First-principles data

crystal & system & functional & remark & result \\
\hline
clean ruthenium (0001) surface & tricarbonyl(trimethylenemethane)ruthenium adsorbed on a full inhibitor layer of iodoethane (bound by EtI → C2H4* + I* + ½ H2; 2.5 per nm²), simulation cell cross-section 1.57 nm² & transition-state theory on rev-vdW-DF2//r2SCAN+rVV10 & not checked against measurements; with estimated vibrations & log10 of the rate coefficient for molecular desorption in s⁻¹ at 150 °C 12.4 \\
Si(110), with one H on each top Si atom & SiCl4 adsorbed, 1.25 nm² cell & transition-state theory on optB88-vdW//r2SCAN+rVV10 & not checked against measurements & log10 of the rate coefficient for molecular desorption in s⁻¹ at 150 °C 11.9; log10 of the rate coefficient for molecular desorption in s⁻¹ at 250 °C 12.6; log10 of the rate coefficient for molecular desorption in s⁻¹ at 350 °C 13.1 \\
bare W(110) & tetrakis(ethylmethylamido)hafnium adsorbed on a full inhibitor layer of 3-hexyne (bound by hexyne → C6H9* + ½ H2; 3.4 per nm²), 1.48 nm² cell & transition-state theory on r2SCAN+rVV10 & not checked against measurements; with estimated vibrations & log10 of the rate coefficient for molecular desorption in s⁻¹ at 150 °C 11.7 \\
amorphous HfO₂ with 6.7×10¹⁴ OH/cm² & MoO2Cl2 adsorbed on a full inhibitor layer of acetylacetone (enol) (bound by Hacac + OH* → C5H7O2* + H2O; 3.3 per nm²), simulation cell cross-section 1.19 nm² & transition-state theory on rev-vdW-DF2//r2SCAN+rVV10 & not checked against measurements; one patch of a glass that a learned potential made; with estimated vibrations & log10 of the rate coefficient for molecular desorption in s⁻¹ at 250 °C 12.4 \\
β-Si3N4(0001) with 6.0 OH and 6.0 NH per nm², carrying the product of O-H* + MoO2(acac)2 → O-MoO2(acac)* + Hacac & H2 adsorbed, 1.50 nm² cell & transition-state theory on HSE06-D3(BJ)//r2SCAN+rVV10 & not checked against measurements; the slab has a lower form & log10 of the rate coefficient for molecular desorption in s⁻¹ at 150 °C 12.5; log10 of the rate coefficient for molecular desorption in s⁻¹ at 250 °C 12.5; log10 of the rate coefficient for molecular desorption in s⁻¹ at 350 °C 12.4; log10 of the rate coefficient for molecular desorption in s⁻¹ at 450 °C 12.3 \\
m-ZrO₂(-111) hydroxylated with 4.5 bridging OH nm⁻² & HfCl4 adsorbed on a full inhibitor layer of ethanol (bound by EtOH + OH* → C2H5O* + H2O; 4.5 per nm²), simulation cell cross-section 1.33 nm² & transition-state theory on HSE06-D3(BJ)//r2SCAN+rVV10 & not checked against measurements; with estimated vibrations & log10 of the rate coefficient for molecular desorption in s⁻¹ at 150 °C 10.6; log10 of the rate coefficient for molecular desorption in s⁻¹ at 250 °C 11.7; log10 of the rate coefficient for molecular desorption in s⁻¹ at 350 °C 12.5 \\
clean copper (111) surface & H2 adsorbed on a full inhibitor layer of ethanethiol (bound by EtSH → C2H5S* + ½ H2; 6.1 per nm²), simulation cell cross-section 1.48 nm² & transition-state theory on rev-vdW-DF2//r2SCAN+rVV10 & r2SCAN+rVV10 missed its lab check on layers' densities and losses & log10 of the rate coefficient for molecular desorption in s⁻¹ at 150 °C 11.6; log10 of the rate coefficient for molecular desorption in s⁻¹ at 250 °C 11.5; log10 of the rate coefficient for molecular desorption in s⁻¹ at 350 °C 11.4; log10 of the rate coefficient for molecular desorption in s⁻¹ at 450 °C 11.3 \\
a-MoO₃ with 4.1 OH/nm² (Mo native oxide model) & acetylacetone (enol) adsorbed, simulation cell cross-section 1.46 nm² & transition-state theory on HSE06-D3(BJ)//r2SCAN+rVV10 & not checked against measurements; a structure isn't fully relaxed; one patch of a glass that a learned potential made & log10 of the rate coefficient for molecular desorption in s⁻¹ at 150 °C 12.1 \\
native oxide of tungsten, modeled as amorphous WO₃ with 4.1 OH per nm² & MoCl5 adsorbed on a full inhibitor layer of (dimethylamino)trimethylsilane (bound by SiMe3(NMe2) + H* → SiC3H9* + C2H7N; 2.7 per nm²), simulation cell cross-section 1.46 nm² & transition-state theory on optB88-vdW//r2SCAN+rVV10 & not checked against measurements; one patch of a glass that a learned potential made; with estimated vibrations & log10 of the rate coefficient for molecular desorption in s⁻¹ at 250 °C 11.7; log10 of the rate coefficient for molecular desorption in s⁻¹ at 400 °C 12.8 \\
clean TiN(100) & tricarbonyl(trimethylenemethane)ruthenium adsorbed on a full inhibitor layer of benzenethiol (bound by PhSH → C6H5S* + ½ H2; 2.8 per nm²), simulation cell cross-section 1.78 nm² & transition-state theory on optB88-vdW//r2SCAN+rVV10 & not checked against measurements; its electronic state is in doubt; with estimated vibrations & log10 of the rate coefficient for molecular desorption in s⁻¹ at 150 °C 11.0; log10 of the rate coefficient for molecular desorption in s⁻¹ at 250 °C 12.3 \\
amorphous Al₂O₃ with 7.2×10¹⁴ OH/cm² & full inhibitor layer of 1,3-diisopropylimidazol-2-ylidene (bound by IiPr → IiPr*), surface cell area 1.11 nm², 0.9 molecules nm⁻² & transition-state theory on r2SCAN+rVV10 & this method missed its lab check on layers' densities and losses; one more molecule would fit; one patch of a glass that a learned potential made; the slab has a lower form & log10 of the rate coefficient for molecular desorption in s⁻¹ at 150 °C -3.3; log10 of the rate coefficient for molecular desorption in s⁻¹ at 250 °C 1.0; log10 of the rate coefficient for molecular desorption in s⁻¹ at 350 °C 3.9; log10 of the rate coefficient for molecular desorption in s⁻¹ at 450 °C 5.9 \\
amorphous SiO₂ with 4.1×10¹⁴ OH/cm² & MoO2Cl2 adsorbed on a full inhibitor layer of pivalic acid (bound by tBuCOOH + OH* → C5H9O2* + H2O; 2.8 per nm²), less one molecule per cell,, simulation cell cross-section 1.45 nm² & transition-state theory on HSE06-D3(BJ)//r2SCAN+rVV10 & not checked against measurements; one patch of a glass that a learned potential made; the slab has a lower form; with estimated vibrations & log10 of the rate coefficient for molecular desorption in s⁻¹ at 250 °C 10.4; log10 of the rate coefficient for molecular desorption in s⁻¹ at 400 °C 12.2 \\